Simulation summary

formula, case, theory, remark, result
gaseous AsCl2(NEtMe), name: dichloro(ethylmethylamino)arsine, ωB97M-V//ωB97X-D3(BJ), the ion is at best metastable, positive-ion energy change on relaxing from the neutral's geometry -0.69 eV
gaseous ZnCl(NC4H8), name: chloro(pyrrolidino)zinc, ωB97M-V//ωB97X-D3(BJ), -, positive-ion energy change on relaxing from the neutral's geometry -0.40 eV
gaseous BiBr3, name: bismuth tribromide, ωB97M-V//ωB97X-D3(BJ), -, positive-ion energy change on relaxing from the neutral's geometry -0.49 eV; change in anion energy upon geometry optimization from the neutral structure -1.39 eV
gaseous MgF, name: magnesium monofluoride, ωB97M-V//ωB97X-D3(BJ), -, positive-ion energy change on relaxing from the neutral's geometry -0.05 eV; change in anion energy upon geometry optimization from the neutral structure -0.04 eV
gaseous Mo(NtBu)(NH2), name: amido(tert-butylimido)molybdenum, ωB97M-V//ωB97X-D3(BJ), -, positive-ion energy change on relaxing from the neutral's geometry -0.66 eV; change in anion energy upon geometry optimization from the neutral structure -0.06 eV
gaseous ReS2, name: rhenium disulfide, ωB97M-V//ωB97X-D3(BJ), a ground state's spin is unsure, positive-ion energy change on relaxing from the neutral's geometry -0.37 eV
gaseous RhF, name: rhodium monofluoride, ωB97M-V//ωB97X-D3(BJ), -, positive-ion energy change on relaxing from the neutral's geometry -0.16 eV
gaseous Ru(allyl)Cl(CO), name: (allyl)(carbonyl)chlororuthenium, ωB97M-V//ωB97X-D3(BJ), -, positive-ion energy change on relaxing from the neutral's geometry -0.33 eV; change in anion energy upon geometry optimization from the neutral structure -0.96 eV
gaseous 4-MeOC6H4NH2, name: 4-methoxyaniline, ωB97M-V//ωB97X-D3(BJ), -, positive-ion energy change on relaxing from the neutral's geometry -0.47 eV
gaseous SiMe3(NCO), name: (isocyanato)trimethylsilane, ωB97M-V//ωB97X-D3(BJ), -, positive-ion energy change on relaxing from the neutral's geometry -0.59 eV
gaseous MoBr2(CO)2, name: dibromodicarbonylmolybdenum, ωB97M-V//ωB97X-D3(BJ), -, positive-ion energy change on relaxing from the neutral's geometry -0.40 eV; change in anion energy upon geometry optimization from the neutral structure -0.38 eV
gaseous Al(OSiH3), name: (siloxo)aluminium, ωB97M-V//ωB97X-D3(BJ), -, positive-ion energy change on relaxing from the neutral's geometry -0.22 eV
gaseous AlF2(NH2), name: amidodifluoroaluminium, ωB97M-V//ωB97X-D3(BJ), -, positive-ion energy change on relaxing from the neutral's geometry -0.56 eV
gaseous SiHClBr2, name: dibromochlorosilane, ωB97M-V//ωB97X-D3(BJ), -, positive-ion energy change on relaxing from the neutral's geometry -0.59 eV
gaseous SnCl2(NMe2)2, name: dichlorobis(dimethylamido)tin, ωB97M-V//ωB97X-D3(BJ), -, positive-ion energy change on relaxing from the neutral's geometry -0.73 eV
gaseous SiHFClBr, name: bromochlorofluorosilane, ωB97M-V//ωB97X-D3(BJ), -, positive-ion energy change on relaxing from the neutral's geometry -0.50 eV